Crystal & System & Functional & Remark & Result \\
\hline
CH$_3$C(O)OOH + Ge(OH)(SiH$_3$)$_3$ reaction yielding CH$_3$COOH + Ge(OH)(SiH$_3$)$_2$(OSiH$_3$) in water & non-ionized species at 1 mol·L⁻¹ in pure water, solvent not modeled explicitly & ωB97M-V/C-PCM//B3LYP-D4 & checked against only a few measurements & Gibbs energy of reaction at 25 °C -442.3 kJ/mol \\
aqueous reaction H2O + [P(O)2(OH)(OP(O)(OH)2)]⁻ → H3PO4 + [P(O)2(OH)2]⁻ & non-ionized species at 1 mol·L⁻¹ in pure water, solvent not modeled explicitly & ωB97M-V/SMD//B3LYP-D4 & checked against only a few measurements & Gibbs energy of reaction at 25 °C -0.5 kJ/mol; electronic energy of reaction 17.1 kJ/mol \\
H$_2$O + Si(OH)(GeH$_3$)(SiH$_3$)$_2$ reaction yielding Si(OH)$_2$(SiH$_3$)$_2$ + GeH$_4$ in water & non-ionized species at 1 mol·L⁻¹ in pure water, solvent not modeled explicitly & LC-ωPBE-D3(BJ)/SMD//B3LYP-D4 & checked against only a few measurements & Gibbs energy of reaction at 25 °C -73.6 kJ/mol \\
H$_2$O$_2$ + Si(GeH$_3$)(OSiH$_3$)$_3$ reaction yielding H$_2$O + Si(OGeH$_3$)(OSiH$_3$)$_3$ in water & non-ionized species at 1 mol·L⁻¹ in pure water, solvent not modeled explicitly & ωB97M-V/SMD//B3LYP-D4 & checked against only a few measurements & Gibbs energy of reaction at 25 °C -474.0 kJ/mol; electronic energy of reaction -489.7 kJ/mol \\
aqueous reaction H3FO6Si4 (SMILES F[Si]12O[SiH]3O[SiH](O[SiH](O3)O1)O2) + H2O → H5FO7Si4 (SMILES O[SiH]1O[SiH]2O[SiH](O1)O[Si](O)(F)O2) & non-ionized species at 1 mol·L⁻¹ in pure water, solvent not modeled explicitly & LC-ωPBE-D3(BJ)/SMD//B3LYP-D4 & checked against only a few measurements & Gibbs energy of reaction at 25 °C -59.0 kJ/mol \\
aqueous H$_2$O + SiF$_3$(OP(O)(OH)$_2$) reaction that gives H$_3$PO$_4$ + SiF$_3$(OH) & non-ionized species at 1 mol·L⁻¹ in pure water, solvent not modeled explicitly & ωB97M-V/SMD//B3LYP-D4 & checked against only a few measurements & Gibbs energy of reaction at 25 °C -24.4 kJ/mol; electronic energy of reaction -8.3 kJ/mol \\
H$_2$O$_2$ + SiH(SiH$_3$)$_3$ reaction yielding H$_2$O + SiH(SiH$_3$)$_2$(OSiH$_3$) in water & non-ionized species at 1 mol·L⁻¹ in pure water, solvent not modeled explicitly & DLPNO-CCSD(T)/CBS//B3LYP-D4 plus ωB97M-V/SMD solvation & checked against only a few measurements & Gibbs energy of reaction at 25 °C -485.8 kJ/mol \\
Si(CH$_3$)(NH$_2$)$_2$(NHSiH$_3$) + HF reaction yielding SiF(CH$_3$)(NH$_2$)$_2$ + SiH$_3$(NH$_2$) in water & non-ionized species at 1 mol·L⁻¹ in pure water, solvent not modeled explicitly & ωB97M-V/C-PCM//B3LYP-D4 & checked against only a few measurements & Gibbs energy of reaction at 25 °C -87.7 kJ/mol \\
aqueous reaction H2O + H16OSi10 (SMILES O[SiH]1[SiH]2[SiH2][SiH]3[SiH2][SiH]([SiH2]2)[SiH2][SiH]1[SiH2]3) → H18O2Si10 (SMILES O[SiH](O)[SiH]1[SiH2][SiH]2[SiH2][SiH2][SiH2][SiH]([SiH2]2)[SiH2]1) & non-ionized species at 1 mol·L⁻¹ in pure water, solvent not modeled explicitly & PBE0-D3(BJ)/SMD//B3LYP-D4 & checked against only a few measurements & Gibbs energy of reaction at 25 °C -39.6 kJ/mol \\
the aqueous reaction H8F2O5Si5 (SMILES F[Si]1(F)O[SiH2]O[SiH2]O[SiH2]O[SiH2]O1) + H2O → SiF2(OH)(OSiH2OSiH2OSiH2OSiH2OH) & undissociated molecules at 1 mol/L in pure water, no explicit solvent & ωB97M-V/SMD//B3LYP-D4 & checked against only a few measurements & Gibbs energy of reaction at 25 °C 22.4 kJ/mol; electronic energy of reaction -9.8 kJ/mol \\
the aqueous reaction H3PO4 + Si(OH)4 → H2O + Si(OH)3(OP(O)(OH)2) & undissociated molecules at 1 mol/L in pure water, no explicit solvent & ωB97M-V/SMD//B3LYP-D4 & checked against only a few measurements & Gibbs energy of reaction at 25 °C 7.4 kJ/mol; electronic energy of reaction -11.2 kJ/mol \\
CH$_3$C(O)OOH + SiH(OH)(SiH$_3$)(SnH$_3$) reaction yielding CH$_3$COOH + Si(OH)$_2$(SiH$_3$)(SnH$_3$) in water & non-ionized species at 1 mol·L⁻¹ in pure water, solvent not modeled explicitly & LC-ωPBE-D3(BJ)/SMD//B3LYP-D4 & checked against only a few measurements & Gibbs energy of reaction at 25 °C -436.2 kJ/mol \\